At the DD-PBE0 on HSE06 geometries level, the La_Hf–Y_Hf center in ferroelectric orthorhombic HfO2 (charge -1, spin 1/2, about C1 symmetry, nucleus: O with 1 Hf at 2.06 Å, 1 O at 2.12 Å, 1 Y at 2.23 Å and 1 La at 2.29 Å, with the most spin) (remark: this charge is never the stable one; the electron may be partly the host's own) shows a ¹⁷O isotropic hyperfine coupling constant of -52.9 MHz, an A_dip(¹⁷O) (A∥ = A_iso + 2A_dip) of -89.9 MHz, a ¹⁷O quadrupole coupling constant of -9.53 MHz and an atomic spin population (Voronoi partitioning) of 0.549 electrons.